GGA-PBEsol gives Ba1 H4 Ni1 Sr1 (Cmcm, orthorhombic) a mixing energy relative to Sr2NiH4 and Ba2NiH4 in the I4/mmm structure of 6.859 meV per atom.